Al-terminated CsCl-type NiAl(100) roughened by a two-layer-high mound of about one monolayer of its own atoms, surface area per cell: 131 Å² / r2SCAN + Boltzmann transport (remark: this method missed its lab check on pure metals) / diffuseness 1 - p of electron scattering (share of drift momentum lost, 0 if specular): 0.854 / added resistivity times thickness per surface of a thick film: 9.71 μΩ cm nm
D513 Ni2Al3(11-20) roughened by 0.5 monolayer of its own atoms on random lattice sites, ensemble average over 2 supercells, each 135 Å² in surface area / PBEsol + Boltzmann transport (remark: the same calculation in r2SCAN missed its lab check on pure metals) / diffuseness 1 - p of electron scattering (share of drift momentum lost, 0 if specular): 0.857 / added resistivity times thickness per surface of a thick film (averaged over current directions): 23.82 μΩ cm nm / added resistivity times thickness per surface of a thick film (current along [0001]): 27.39 μΩ cm nm / added resistivity times thickness per surface of a thick film (current along [1-100]): 20.24 μΩ cm nm
fcc Rh(100) with 14.7 × 10¹⁴ O atoms/cm², randomly deposited and annealed, ensemble average over 2 supercells, each 116 Å² in surface area / LAK + Boltzmann transport (remark: the same calculation in r2SCAN missed its lab check) / diffuseness 1 - p of electron scattering (share of drift momentum lost, 0 if specular): 0.626 / added resistivity times thickness per surface of a thick film: 4.13 μΩ cm nm
I4/mmm Pt2Si(112) with one adsorbed C atom per cell, surface area per cell: 137 Å² / r2SCAN + Boltzmann transport (remark: this method missed its lab check on pure metals) / diffuseness 1 - p of electron scattering (share of drift momentum lost, 0 if specular): 0.838 / added resistivity times thickness per surface of a thick film (averaged over current directions): 25.12 μΩ cm nm / added resistivity times thickness per surface of a thick film (current along [11-1]): 20.45 μΩ cm nm / added resistivity times thickness per surface of a thick film (current along [1-10]): 29.79 μΩ cm nm / diffuse-scattering cross-section per defect: 6.7 Å² / rise in resistivity times thickness over the clean surface's, scaled to one defect per nm²: 2.01 μΩ cm nm
TaN-capped hcp Ru(0001) with a thin, melt-quenched cap, surface cell of 101 Å², layer of 43 atoms/nm², ensemble average over 2 samples / r2SCAN + Boltzmann transport (remark: this method missed its lab check; a learned potential made the layer) / diffuseness 1 - p of electron scattering (share of drift momentum lost, 0 if specular): 0.756 / added resistivity times thickness per surface of a thick film: 5.40 μΩ cm nm
Al-terminated θ-CuAl2(110) with one surface Al vacancy per cell, cut with its top layer 1.35 Å above the next (Al) layer, termination variant 1, 163 Å² surface cell / PBEsol + Boltzmann transport (remark: the same calculation in r2SCAN missed its lab check on pure metals) / diffuseness 1 - p of electron scattering (share of drift momentum lost, 0 if specular): 0.590 / added resistivity times thickness per surface of a thick film (averaged over current directions): 7.36 μΩ cm nm / added resistivity times thickness per surface of a thick film (current along [001]): 6.17 μΩ cm nm / added resistivity times thickness per surface of a thick film (current along [1-10]): 8.57 μΩ cm nm / diffuse-scattering cross-section per defect: 34.7 Å² / rise in resistivity times thickness over the clean surface's, scaled to one defect per nm²: 4.34 μΩ cm nm
palladium-terminated Fe2P-type Pd2Si(11-20) with an atomically flat, uncontaminated surface, as-cut d_12 = 0.69 Å, second layer (Si), 1x1 surface unit cell / PBEsol + Boltzmann transport (remark: the same calculation in r2SCAN missed its lab check on pure metals) / diffuseness 1 - p of electron scattering (share of drift momentum lost, 0 if specular): 0.251 / added resistivity times thickness per surface of a thick film (averaged over current directions): 8.34 μΩ cm nm / added resistivity times thickness per surface of a thick film (current along [0001]): 6.49 μΩ cm nm / added resistivity times thickness per surface of a thick film (current along [1-100]): 10.19 μΩ cm nm / diffuseness 1 - p of electron scattering (share of drift momentum lost, 0 if specular) (before relaxation): 0.258 / added resistivity times thickness per surface of a thick film (if it were fully diffuse): 33.28 μΩ cm nm
C-adsorbed IrAl(110) surface in the CsCl structure, 1 C atom per cell, surface area per cell: 101 Å² / LAK + Boltzmann transport (remark: the same calculation in r2SCAN missed its lab check on pure metals; a wider cell would probably scatter more) / diffuseness 1 - p of electron scattering (share of drift momentum lost, 0 if specular): 0.328 / added resistivity times thickness per surface of a thick film (averaged over current directions): 16.03 μΩ cm nm / added resistivity times thickness per surface of a thick film (current along [001]): 6.85 μΩ cm nm / added resistivity times thickness per surface of a thick film (current along [1-10]): 25.48 μΩ cm nm / diffuse-scattering cross-section per defect: 4.4 Å² / rise in resistivity times thickness over the clean surface's, scaled to one defect per nm²: 2.16 μΩ cm nm
fcc Al(111) roughened by a half-monolayer strip of its own atoms between two straight steps, step edges separated by terraces of approximately 14.7 Å, cell area in the surface plane 83 Å² / LAK + Boltzmann transport (remark: the same calculation in r2SCAN missed its lab check) / diffuseness 1 - p of electron scattering (share of drift momentum lost, 0 if specular): 0.649 / added resistivity times thickness per surface of a thick film (averaged over current directions): 6.28 μΩ cm nm / added resistivity times thickness per surface of a thick film (current along [10-1], parallel to the steps): 4.87 μΩ cm nm / added resistivity times thickness per surface of a thick film (current along [1-21], across the steps): 7.68 μΩ cm nm
fcc Ir(111) roughened by a two-layer-high mound of about one monolayer of its own atoms, surface area per cell: 102 Å² / PBEsol + Boltzmann transport (remark: the same calculation in r2SCAN missed its lab check) / diffuseness 1 - p of electron scattering (share of drift momentum lost, 0 if specular): 0.904 / added resistivity times thickness per surface of a thick film: 5.31 μΩ cm nm
bcc W(110) surface with one Si adatom per surface cell, surface area per cell: 114 Å² / r2SCAN + Boltzmann transport (remark: this method missed its lab check) / diffuseness 1 - p of electron scattering (share of drift momentum lost, 0 if specular): 0.301 / added resistivity times thickness per surface of a thick film (averaged over current directions): 4.38 μΩ cm nm / added resistivity times thickness per surface of a thick film (current along [001]): 5.79 μΩ cm nm / added resistivity times thickness per surface of a thick film (current along [1-10]): 2.97 μΩ cm nm / diffuse-scattering cross-section per defect: 29.6 Å² / rise in resistivity times thickness over the clean surface's, scaled to one defect per nm²: 4.30 μΩ cm nm
fcc Cu(110) with 8.3 × 10¹⁴ F atoms/cm², randomly deposited and annealed, ensemble average over 2 supercells, each 108 Å² in surface area / PBEsol + Boltzmann transport (remark: the same calculation in r2SCAN missed its lab check) / diffuseness 1 - p of electron scattering (share of drift momentum lost, 0 if specular): 0.359 / added resistivity times thickness per surface of a thick film (averaged over current directions): 4.70 μΩ cm nm / added resistivity times thickness per surface of a thick film (current along [1-10]): 4.82 μΩ cm nm / added resistivity times thickness per surface of a thick film (current along [001]): 4.59 μΩ cm nm
CsCl-type RuAl(110) exposed to 8.0 fluorine atoms per nm², deposited randomly, post-deposition annealed, ensemble average over 2 supercells, each 101 Å² in surface area / LAK + Boltzmann transport (remark: the same calculation in r2SCAN missed its lab check on pure metals) / diffuseness 1 - p of electron scattering (share of drift momentum lost, 0 if specular): 0.751 / added resistivity times thickness per surface of a thick film (averaged over current directions): 8.22 μΩ cm nm / added resistivity times thickness per surface of a thick film (current along [001]): 3.85 μΩ cm nm / added resistivity times thickness per surface of a thick film (current along [1-10]): 12.61 μΩ cm nm
hcp Ru(10-11) with a flat, clean surface, cut with its top layer 0.34 Å above the next, primitive surface cell / r2SCAN + Boltzmann transport (remark: this method missed its lab check) / diffuseness 1 - p of electron scattering (share of drift momentum lost, 0 if specular): 0.520 / added resistivity times thickness per surface of a thick film (averaged over current directions): 4.69 μΩ cm nm / added resistivity times thickness per surface of a thick film (current along [1-210]): 4.01 μΩ cm nm / added resistivity times thickness per surface of a thick film (current along [10-1-2]): 5.37 μΩ cm nm / diffuseness 1 - p of electron scattering (share of drift momentum lost, 0 if specular) (before relaxation): 0.524 / added resistivity times thickness per surface of a thick film (if it were fully diffuse): 9.01 μΩ cm nm
Co-terminated fluorite CoSi2(210) with a flat, clean surface, primitive surface mesh / LAK + Boltzmann transport (remark: the same calculation in r2SCAN missed its lab check on pure metals) / diffuseness 1 - p of electron scattering (share of drift momentum lost, 0 if specular): 0.708 / added resistivity times thickness per surface of a thick film (averaged over current directions): 12.17 μΩ cm nm / added resistivity times thickness per surface of a thick film (current along [001]): 12.03 μΩ cm nm / added resistivity times thickness per surface of a thick film (current along [1-20]): 12.30 μΩ cm nm / diffuseness 1 - p of electron scattering (share of drift momentum lost, 0 if specular) (before relaxation): 0.648 / added resistivity times thickness per surface of a thick film (if it were fully diffuse): 17.20 μΩ cm nm
bcc Mo(110) with one adsorbed F atom per cell, 112 Å² surface cell / LAK + Boltzmann transport (remark: the same calculation in r2SCAN missed its lab check) / diffuseness 1 - p of electron scattering (share of drift momentum lost, 0 if specular): 0.261 / added resistivity times thickness per surface of a thick film (averaged over current directions): 2.84 μΩ cm nm / added resistivity times thickness per surface of a thick film (current along [001]): 3.26 μΩ cm nm / added resistivity times thickness per surface of a thick film (current along [1-10]): 2.42 μΩ cm nm / diffuse-scattering cross-section per defect: 18.8 Å² / rise in resistivity times thickness over the clean surface's, scaled to one defect per nm²: 2.05 μΩ cm nm
D022 Al3Hf(112) with a flat, clean surface, surface area per cell: 116 Å² / LAK + Boltzmann transport (remark: the same calculation in r2SCAN missed its lab check on pure metals) / diffuseness 1 - p of electron scattering (share of drift momentum lost, 0 if specular): 0.717 / added resistivity times thickness per surface of a thick film (averaged over current directions): 18.96 μΩ cm nm / added resistivity times thickness per surface of a thick film (current along [11-1]): 20.24 μΩ cm nm / added resistivity times thickness per surface of a thick film (current along [1-10]): 17.67 μΩ cm nm / diffuseness 1 - p of electron scattering (share of drift momentum lost, 0 if specular) (before relaxation): 0.720 / added resistivity times thickness per surface of a thick film (if it were fully diffuse): 26.44 μΩ cm nm
Si-terminated C54 TiSi2(010) with one adsorbed N atom per cell, cut with its top layer 0.72 Å above the next (Ti) layer, 163 Å² surface cell, with a the shortest axis and c the longest / r2SCAN + Boltzmann transport (remark: this method missed its lab check on pure metals; the bare face reconstructs in this cell) / diffuseness 1 - p of electron scattering (share of drift momentum lost, 0 if specular): 0.659 / added resistivity times thickness per surface of a thick film (averaged over current directions): 12.75 μΩ cm nm / added resistivity times thickness per surface of a thick film (current along [100]): 11.03 μΩ cm nm / added resistivity times thickness per surface of a thick film (current along [001]): 14.51 μΩ cm nm / diffuse-scattering cross-section per defect: 36.9 Å² / rise in resistivity times thickness over the clean surface's, scaled to one defect per nm²: 7.15 μΩ cm nm
(111) surface of L1_2 Al3Li with one H adatom per cell, surface area per cell: 111 Å² / r2SCAN + Boltzmann transport (remark: this method missed its lab check on pure metals) / diffuseness 1 - p of electron scattering (share of drift momentum lost, 0 if specular): 0.689 / added resistivity times thickness per surface of a thick film: 9.97 μΩ cm nm / diffuse-scattering cross-section per defect: 0.4 Å² / rise in resistivity times thickness over the clean surface's, scaled to one defect per nm²: 0.05 μΩ cm nm
Si-terminated fluorite NiSi2(111) with an ordered adlayer of one O atom per primitive surface cell, as-cut d_12 = 0.78 Å, second layer (Ni), 1x1 surface unit cell / PBEsol + Boltzmann transport (remark: the same calculation in r2SCAN missed its lab check on pure metals; the layer's order was imposed; the layer has no moiré or disorder to scatter from) / diffuseness 1 - p of electron scattering (share of drift momentum lost, 0 if specular): 0.539 / added resistivity times thickness per surface of a thick film: 15.26 μΩ cm nm
Si-adsorbed RhAl(110) surface in the CsCl structure, 1 Si atom per cell, surface area per cell: 100 Å² / PBEsol + Boltzmann transport (remark: the same calculation in r2SCAN missed its lab check on pure metals; a wider cell would probably scatter more) / diffuseness 1 - p of electron scattering (share of drift momentum lost, 0 if specular): 0.227 / added resistivity times thickness per surface of a thick film (averaged over current directions): 6.29 μΩ cm nm / added resistivity times thickness per surface of a thick film (current along [001]): 6.11 μΩ cm nm / added resistivity times thickness per surface of a thick film (current along [1-10]): 6.41 μΩ cm nm / diffuse-scattering cross-section per defect: 12.5 Å² / rise in resistivity times thickness over the clean surface's, scaled to one defect per nm²: 3.47 μΩ cm nm
D019 Al3Y(0001) with a flat, clean surface, primitive surface mesh / LAK + Boltzmann transport (remark: the same calculation in r2SCAN missed its lab check on pure metals) / diffuseness 1 - p of electron scattering (share of drift momentum lost, 0 if specular): 0.310 / added resistivity times thickness per surface of a thick film: 17.77 μΩ cm nm / diffuseness 1 - p of electron scattering (share of drift momentum lost, 0 if specular) (before relaxation): 0.315 / added resistivity times thickness per surface of a thick film (if it were fully diffuse): 57.34 μΩ cm nm
Al-terminated L12 Al3Zr(100) with a flat, clean surface, primitive surface mesh / r2SCAN + Boltzmann transport (remark: this method missed its lab check on pure metals) / diffuseness 1 - p of electron scattering (share of drift momentum lost, 0 if specular): 0.178 / added resistivity times thickness per surface of a thick film: 3.28 μΩ cm nm / diffuseness 1 - p of electron scattering (share of drift momentum lost, 0 if specular) (before relaxation): 0.184 / added resistivity times thickness per surface of a thick film (if it were fully diffuse): 18.48 μΩ cm nm
SiC/Al(111) interface with fcc Al and a thin melt-quenched SiC layer, surface cell of 111 Å², layer of 43 atoms/nm², ensemble average over 2 samples / LAK + Boltzmann transport (remark: the same calculation in r2SCAN missed its lab check; a learned potential made the layer) / diffuseness 1 - p of electron scattering (share of drift momentum lost, 0 if specular): 0.946 / added resistivity times thickness per surface of a thick film: 9.15 μΩ cm nm